DFT results

Q: What does r²SCAN+rVV10 give for TeGeO4 [Cmmm] (remark: doubtful: it includes the strain energy of another functional's geometry)?
A: The formation energy is -1.27 eV per atom.

Q: What does DFT-PBE give for TiReGe [P-62m]?
A: The formation energy is -0.45 eV per atom.

Q: What does DFT-r2SCAN give for Hf2ZrSnS8 [R3m] (remark: doubtful: it includes the strain energy of another functional's geometry)?
A: The formation energy is -1.13 eV per atom.

Q: What does PET-OMat-S (machine-learned potential) give for MoAs2 [I4/mmm] (remark: doubtful: it includes the strain energy of another functional's geometry)?
A: The formation energy is 0.06 eV per atom.

Task: estimate the DFT-PBEsol result for Sb2Ga2P3Cl3 [Pmm2].
Answer: formation energy -0.19 eV per atom

Q: What does PW91 give for ZrRuSi2 [Pmc2_1]?
A: The formation energy is -0.53 eV per atom.

Task: estimate the SevenNet-l3i5 (machine-learned potential) result for Si2P2O [Cmc2_1].
Answer: formation energy -0.76 eV per atom

Task: estimate the DFT-r2SCAN result for SiGe11 [P3m1] (remark: doubtful: it includes the strain energy of another functional's geometry).
Answer: formation energy 0.03 eV per atom

Task: estimate the PBE+D3(BJ) result for NbPt2S2Te4 [P3m1].
Answer: formation energy -0.43 eV per atom

Q: What does DFT (LDA) give for Ga2B3N4P [R3m] (remark: doubtful: it includes the strain energy of another functional's geometry)?
A: The formation energy is -0.80 eV per atom.

Task: estimate the DFT-PBE result for WMoS6 [Cmmm].
Answer: formation energy -0.06 eV per atom

Q: What does DFT-r2SCAN give for SrSc2SnO6 [R32] (remark: doubtful: it includes the strain energy of another functional's geometry)?
A: The formation energy is -2.94 eV per atom.

Q: What does DFT-PBEsol give for BaSrCu2O4 [Amm2] (remark: doubtful: it includes the strain energy of another functional's geometry)?
A: The formation energy is -1.68 eV per atom.

Q: What does r²SCAN+rVV10 give for CuZnO2 [Pmma] (remark: doubtful: it includes the strain energy of another functional's geometry)?
A: The formation energy is -0.85 eV per atom.

Task: estimate the DFT (LDA) result for WTi3O8 [C222] (remark: doubtful: it includes the strain energy of another functional's geometry).
Answer: formation energy -3.09 eV per atom

Task: estimate the DFT-PBE result for IrCoNiSi6 [Imm2].
Answer: formation energy -0.46 eV per atom